{"formula": "LiSn", "sg": "P2/m", "xc": "DFT (PBEsol)", "coherence length without defects [nm]": 1280, "product of λ and the phonons' mean square energy [meV²]": 128, "London penetration depth without defects [nm]": 35, "logarithmic mean energy of the phonons that couple [meV]": 11.2}
{"formula": "As2 Mg1 Pd2 Y1", "sg": "P6₃/mmc", "xc": "DFT (PBEsol)", "coherence length without defects [nm]": 232, "product of λ and the phonons' mean square energy [meV²]": 78, "spread of the superconducting gap over the Fermi surface [%]": 108, "London penetration depth without defects [nm]": 60, "logarithmic mean energy of the phonons that couple [meV]": 6.9}
{"formula": "Ca1 Pb3", "sg": "Pm3̄m", "xc": "DFT (PBEsol)", "coherence length without defects [nm]": 6782, "product of λ and the phonons' mean square energy [meV²]": 33, "London penetration depth without defects [nm]": 51, "logarithmic mean energy of the phonons that couple [meV]": 7.6, "depairing current density without defects [MA/cm²]": 1}
{"formula": "LiPdGa2", "sg": "Fm-3m", "xc": "DFT (PBEsol)", "coherence length without defects [nm]": 3169, "product of λ and the phonons' mean square energy [meV²]": 125, "London penetration depth without defects [nm]": 33, "logarithmic mean energy of the phonons that couple [meV]": 11.8}
{"formula": "scandium digermanide (ScGe₂)", "sg": "Cmcm", "xc": "DFT (PBEsol)", "coherence length without defects [nm]": 1345, "product of λ and the phonons' mean square energy [meV²]": 173, "London penetration depth without defects [nm]": 43, "logarithmic mean energy of the phonons that couple [meV]": 17.3}
{"formula": "Cu3 Ga2 Y1", "sg": "Cmmm", "xc": "DFT (PBEsol)", "coherence length without defects [nm]": 7048, "product of λ and the phonons' mean square energy [meV²]": 97, "London penetration depth without defects [nm]": 40, "logarithmic mean energy of the phonons that couple [meV]": 14.4}
{"formula": "Ag1 Se2", "sg": "Pa3̄", "xc": "DFT (PBEsol)", "coherence length without defects [nm]": 161, "product of λ and the phonons' mean square energy [meV²]": 103, "spread of the superconducting gap over the Fermi surface [%]": 25, "London penetration depth without defects [nm]": 64, "logarithmic mean energy of the phonons that couple [meV]": 9.4}
{"formula": "B2 La1 Ru3", "sg": "P6/mmm", "xc": "DFT (PBEsol)", "coherence length without defects [nm]": 128, "product of λ and the phonons' mean square energy [meV²]": 375, "spread of the superconducting gap over the Fermi surface [%]": 84, "London penetration depth without defects [nm]": 56, "logarithmic mean energy of the phonons that couple [meV]": 14.0}
{"formula": "rock-salt YSe", "sg": "Fm-3m", "xc": "DFT (PBEsol)", "coherence length without defects [nm]": 171, "product of λ and the phonons' mean square energy [meV²]": 133, "spread of the superconducting gap over the Fermi surface [%]": 69, "London penetration depth without defects [nm]": 40, "logarithmic mean energy of the phonons that couple [meV]": 11.2}
{"formula": "Cs3Ga8Sn", "sg": "I-4m2", "xc": "DFT (PBEsol)", "coherence length without defects [nm]": 84, "product of λ and the phonons' mean square energy [meV²]": 105, "spread of the superconducting gap over the Fermi surface [%]": 26, "London penetration depth without defects [nm]": 97, "logarithmic mean energy of the phonons that couple [meV]": 7.7}
{"formula": "Ag1 F3 Rb1", "sg": "I4/mcm", "xc": "DFT (PBEsol)", "coherence length without defects [nm]": 919, "product of λ and the phonons' mean square energy [meV²]": 195, "London penetration depth without defects [nm]": 89, "logarithmic mean energy of the phonons that couple [meV]": 14.5}
{"formula": "PdAl2", "sg": "Fm-3m", "xc": "DFT (PBEsol)", "coherence length without defects [nm]": 4745, "product of λ and the phonons' mean square energy [meV²]": 223, "London penetration depth without defects [nm]": 28, "logarithmic mean energy of the phonons that couple [meV]": 17.7}
{"formula": "Au1 Sb1", "sg": "Fm3̄m", "xc": "DFT (PBEsol)", "coherence length without defects [nm]": 335, "product of λ and the phonons' mean square energy [meV²]": 71, "spread of the superconducting gap over the Fermi surface [%]": 34, "London penetration depth without defects [nm]": 27, "logarithmic mean energy of the phonons that couple [meV]": 7.5}
{"formula": "Ti₂ZnN MAX phase", "xc": "DFT (PBEsol)", "coherence length without defects [nm]": 835, "product of λ and the phonons' mean square energy [meV²]": 442, "London penetration depth without defects [nm]": 64, "logarithmic mean energy of the phonons that couple [meV]": 21.6}
{"formula": "H8 Tc1 Zr3", "sg": "Pm3̄m", "xc": "DFT (PBEsol)", "coherence length without defects [nm]": 904, "product of λ and the phonons' mean square energy [meV²]": 1868, "London penetration depth without defects [nm]": 63, "logarithmic mean energy of the phonons that couple [meV]": 25.3}